First-principles data

CdMn3Ti2O8 [P2221] / r2SCAN+U / elastic shear modulus 52 GPa / Young's modulus E 141 GPa
SrYCuFeO5 [P4mm] / r2SCAN+U / elastic shear modulus 66 GPa / Young's modulus E 169 GPa
C15 CaNi2 [Fd-3m] / r2SCAN meta-GGA / elastic shear modulus 44 GPa / Young's modulus E 116 GPa
ThZr₅Ni₂ [Amm2] / DFT (PBEsol) / elastic shear modulus 28 GPa / Young's modulus E 78 GPa
Zn₃Si₇P₆ [I-43m] / LAK / elastic shear modulus 66 GPa / Young's modulus E 161 GPa
Li3CaCuTe3 [P21/m] / r2SCAN+rVV10 / elastic shear modulus 23 GPa / Young's modulus E 58 GPa
Cs₂Cu₂Te₇Se [P2₁] / r2SCAN+rVV10 / elastic shear modulus 11 GPa / Young's modulus E 27 GPa
BaCa₃TiAs₄ [P-43n] / r2SCAN meta-GGA / elastic shear modulus 24 GPa / Young's modulus E 62 GPa
W₃Mn₂B₄ [Imm2] / r2SCAN meta-GGA / elastic shear modulus 188 GPa / Young's modulus E 452 GPa
rhombohedral K2Sn2O3 [R-3m] / r2SCAN meta-GGA / elastic shear modulus 24 GPa / Young's modulus E 59 GPa
Mn₂O(SO₄) [I4₁/amd] / r2SCAN+U / elastic shear modulus 40 GPa / Young's modulus E 107 GPa
RbFe₃V₂O₁₀ [R3] / r2SCAN+U / elastic shear modulus 27 GPa / Young's modulus E 73 GPa
Li₄Ba₂Fe₂Al₂As₅P [Pmm2] / r2SCAN meta-GGA / elastic shear modulus 36 GPa / Young's modulus E 89 GPa
LiHf₄B₆ [P-6m2] / r2SCAN meta-GGA / elastic shear modulus 72 GPa / Young's modulus E 182 GPa
ZrTi₃Mn₈ [P3m1] / r2SCAN meta-GGA / elastic shear modulus 88 GPa / Young's modulus E 196 GPa
Y₂Co₃Zn₁₄ [R-3m] / r2SCAN meta-GGA / elastic shear modulus 56 GPa / Young's modulus E 143 GPa